Computed values

At the ωB97M-V//ωB97X-D3(BJ) level, the gas-phase protolysis ZrF4 + N2H4 → Zr(NH2NH)F3 + HF shows a κ_Eckart (highest TS, 100 °C) of 1, a κ_Eckart (highest TS, 200 °C) of 1, a κ_Eckart (highest TS, 300 °C) of 1 and a κ_Eckart (highest TS, 400 °C) of 1. At the r2SCAN+rVV10 level, Hf0.5Zr0.5O2 (polar orthorhombic, No. 29) doped with Nb on 6.25% of cation sites and N on 3.12% of anion sites (zero external stress, one Hf15Zr15Nb2O62N2 SQS supercell, one domain, index 1 for the long axis and 3 for the polar axis, pointing along P relative to fluorite) (remark: not checked against measurements) shows a piezoelectric coefficient d33 of -1.9 pm/V, a piezoelectric coefficient d31 of -3.7 pm/V, a piezoelectric coefficient d32 of -2.7 pm/V, a piezoelectric coefficient d15 of -3.7 pm/V, a piezoelectric coefficient d24 of 8.5 pm/V and a substrate-clamped piezoelectric response d33,f along c of -3.85 pm/V. According to B3LYP-D4/C-PCM, the aqueous cleavage of the Si-O bond of SiH2(SiH3)-OH (a cluster model of silicon) by HF2⁻ (microsolvated by 3 extra waters, 1 mol/L etchant, associative route) (remark: this method missed its lab check) has a ΔG(lower → upper point) at T = 25 °C using the barrier-determining pair from ωB97M-V of 60.3 kJ mol⁻¹. At the rev-vdW-DF2//r2SCAN+rVV10 level, the reaction O-H* + Mo(C6H6)2 → O-Mo(C6H6)(C6H6·H)* at a full inhibitor layer of acetic acid (bound by AcOH + OH* → C2H3O2* + H2O; 3.4 per nm²), less one molecule per cell, on amorphous SiO2 with 4.1 OH/nm² (simulation cell cross-section 1.45 nm²) (remark: not checked against measurements; an unconfirmed saddle; one patch of a glass that a learned potential made; the slab has a lower form) shows an activation energy Ea referenced to the adsorbed state of 1.70 eV. At the r2SCAN+rVV10 level, a slab model of the orthorhombic Pca21 ZrO2 (001) surface (free-standing, 6 cation layers) (polar axis [001], (1×2) surface cell of 53 Å² with 1 × (OH⁻ adsorbed on the P+ surface, H⁺ on the P− surface)) (remark: not checked against measurements; sensitive to the arrangement of H) shows a vacuum level offset ΔE_vac (positive polar face minus negative polar face) of 1.21 eV. At the transition-state theory on optB88-vdW//r2SCAN+rVV10 level, the reaction MoCl5 → MoCl4* + Cl* at a full inhibitor layer of ethanol (bound by EtOH → C2H5O* + ½ H2; 4.2 per nm²), less one molecule per cell, on clean platinum (111) surface (1.67 nm² supercell, gas pressure 10 Pa) (remark: not checked against measurements; from a constrained structure, not a true saddle; the inhibitors move aside, over an unknown barrier; with estimated vibrations) shows an activation energy for reaction out of the adsorbed state from the Arrhenius equation at 400 °C of 0.54 eV, a log10(k/s⁻¹) from the adsorbed state at 400 °C of 9.1, a log kb (base 10, backward reaction, s⁻¹) at 400 °C of 9.3 and a log10 of the site-normalized forward reaction rate in s⁻¹ at 400 °C, treating the reaction as irreversible of 4.1. According to HSE06 on r2SCAN geometries, an O atom (bonded to 1 In, 1 Ga and 1 Zn; 3.97 Å from the defect) at interstitial H (charge -1; as H on metal; nearest metals In at 2.0 Å, Ga at 2.1 Å, In at 2.2 Å, Ga at 2.6 Å and Ga at 3.0 Å) in amorphous In-Ga-Zn oxide (In:Ga:Zn = 2:2:1) (remark: such values missed their lab check; a learned potential made the glass; usually not the lowest form at this charge) has an oxygen-17 quadrupolar coupling C_Q of 4.87 MHz. According to r2SCAN+rVV10, polar orthorhombic (Pca21) Hf0.5Zr0.5O2 with Gd on 6.25% of the cation sites, Ce on 3.12% of the cation sites and compensating vacancies on 1.56% of the O sites (stress-free, one quasi-random Zr15Hf14Gd2CeO63 cell, uniform polarization reversal with oxygen crossing the cation planes, through Pbcm) (remark: this method missed its lab check; real films switch at far lower fields) has an intrinsic coercive field for forward switching, from the steepest slope of the energy path of 14.9 MV/cm and an ideal coercive field from the steepest point of the switching energy profile, backward of 20.6 MV/cm.